First-principles data

La2 O1 S1 Te1 (Ima2) was studied in DD-r2SCANH, where its calculated band gap Eg equals 1.85 eV. La3NOS2 (C2/m) was studied in DFT-PBEsol, where its calculated band gap Eg equals 1.82 eV. Mg3S2Se (Cc) was studied in PBE0, where its calculated band gap Eg equals 4.74 eV. Within PBEsol+DMFT, La6 Mn1 N2 Zn1 (I4/mmm) (+2.4% biaxial strain in (110), no Poisson relaxation) is found to have a calculated band gap Eg of 0.00 eV. As1 Ge1 Mg1 P1 (R3m) was studied in DFT-HSE06, where its calculated band gap Eg equals 0.00 eV. Within DFT-PBEsol, Ag1 In1 Se1 Te2 Zn1 (P1) (remark: doubtful: the gap is so narrow that the bands may be crossed or inverted) is found to have a calculated band gap Eg of 0.04 eV. Within DFT-HSE06, Ni1 Ta2 Ti1 (P4mm) is found to have a calculated band gap Eg of 0.00 eV. Within DD-RSH-CAM, ordered Mg0.5Hg0.5O (R-3m) is found to have a calculated band gap Eg of 4.23 eV.